Calculated properties

bare Ru(0001), reaction [C2H3O2]* + TiCl4 → Cl* + [C2H3O2]TiCl3* at a full inhibitor layer of acetic acid (bound by AcOH → C2H3O2* + ½ H2; 7.6 per nm²), less one molecule per cell,, 1.57 nm² cell by r2SCAN+rVV10 (remark: not checked against measurements) -> reaction energy (from the separated reactants to the adsorbed products) -1.67 eV
IrF* dissociation to Ir* and F* on the Ir(111) surface by RPBE//rev-vdW-DF2 (remark: this method puts whole depositions too far uphill) -> reaction energy (each species adsorbed separately) 1.51 eV
the reaction BC* → B* + C* on Al-terminated θ-CuAl2(001) by r2SCAN+rVV10//rev-vdW-DF2 (remark: not checked against measurements) -> reaction energy (each species adsorbed separately) 0.82 eV
fluorinated monoclinic HfO2(001), with 7.6 bridging F per nm², etch step HCl(g) → Cl (on 1 Hf) + H (on 1 O) (HCl splitting its H-Cl bond, starting over Hf and O), 1.06 nm² cell by HSE06-D3(BJ)//r2SCAN+rVV10 (remark: not checked against measurements; the surface is metastable, as it has a lower form) -> reaction energy (from the separated reactants to the product) -1.44 eV
a-SiO2 (1.4 free OH nm⁻²), etch step (*O)3SiF + HCl(g) → (*O)2SiClF + *OH (HCl breaking the Si-O back bond), Si site with initial bond lengths Si-F 1.58 Å and Si-O 1.63, 1.63, 1.65 Å, breaking the 1.65 Å bond, 1.45 nm² cell by r2SCAN+rVV10 (remark: not checked against measurements; one patch of a glass that a learned potential made; one site of one small amorphous model; other bonds change too; the surface is metastable, as it has a lower form) -> reaction energy (from the separated reactants to the product) -1.30 eV
SiHCl(ads) → SiCl(ads) + H(ads) on Si-terminated NbSi2(10-12) by r2SCAN+rVV10//rev-vdW-DF2 (remark: not checked against measurements) -> reaction energy (each species adsorbed separately) -0.50 eV
CCC(ads) → C2(ads) + C(ads) on Si-terminated Mo5Si3(110) by rev-vdW-DF2 (remark: not checked against measurements) -> reaction energy (each species adsorbed separately) 1.31 eV
Cu2O(100) slab with 5.6 bridge-bonded OH per nm² (native Cu oxide model), reaction pyridine → C5H4N* + H* (by C-H scission), 1.43 nm² surface unit cell by HSE06-D3(BJ)//r2SCAN+rVV10 (remark: not checked against measurements) -> reaction energy (from the separated reactants to the adsorbed products, with the surface annealed) -0.35 eV
the reaction CH2C* → CH2* + C* on Ru/Si-terminated CsCl-type RuSi(110) by r2SCAN+rVV10//rev-vdW-DF2 (remark: not checked against measurements) -> reaction energy (each species adsorbed separately) 1.18 eV
HBr_ads → Br_ads + H_ads step on Si-terminated TiSi2(111) with the C54 structure by optB88-vdW//rev-vdW-DF2 (remark: not checked against measurements) -> reaction energy (each species adsorbed separately) -1.17 eV
bare (110) face of tungsten, reaction C2H3O2* → CH3* + CO2 at a full inhibitor layer of acetic acid (bound by AcOH → C2H3O2* + ½ H2; 7.4 per nm²), 1.48 nm² surface unit cell by r2SCAN+rVV10 (remark: this method missed its lab check on layers' densities and losses) -> reaction energy (to the adsorbed products) 2.95 eV, reaction energy (to the separated products) 2.97 eV, desorption energy of the gaseous product 0.02 eV
elementary step MoO(C6H6)* + * → MoO* + C6H6* on Mo(321) by r2SCAN+rVV10//rev-vdW-DF2 (remark: this method puts whole depositions too far uphill) -> reaction energy (each species adsorbed separately) 0.21 eV
H-transfer step from adsorbed CH2NCH to the Cu(111) surface, CH2NCH* → CH2NC* + H* by RPBE//rev-vdW-DF2 (remark: not checked against measurements) -> reaction energy (each species adsorbed separately) -0.10 eV
amorphous Ta2O5 surface bearing 4.7 OH groups per nm², reaction O-H* + Hf(NMe2)4 → O-Hf(NMe2)3* + HNMe2 (Hf(NMe2)4 = tetrakis(dimethylamido)hafnium) at a full inhibitor layer of aniline (bound by aniline + OH* → C6H6N* + H2O; 3.9 per nm²), less one molecule per cell,, 1.27 nm² surface unit cell by optB88-vdW//r2SCAN+rVV10 (remark: not checked against measurements; one patch of a glass that a learned potential made; the slab has a lower form) -> reaction energy (from the separated reactants to the adsorbed products) -2.01 eV, reaction energy (from the separated reactants to the separated products) -1.54 eV
decomposition of adsorbed Al(N(CH3)2)F2 to adsorbed AlF2 and N(CH3)2 on aluminum-terminated Al3Ta(110) by optB88-vdW//rev-vdW-DF2 (remark: this method puts whole depositions too far uphill) -> reaction energy (each species adsorbed separately) 0.77 eV
H-terminated Si(110) (one H per top-layer Si atom), reaction Si-H* + aniline → Si-NHPh* + H2, 1.25 nm² surface unit cell by optB88-vdW//r2SCAN+rVV10 (remark: not checked against measurements) -> reaction energy (from the separated reactants to the adsorbed products) -0.60 eV, reaction energy (from the separated reactants to the separated products) -0.52 eV, desorption energy of the gaseous product 0.09 eV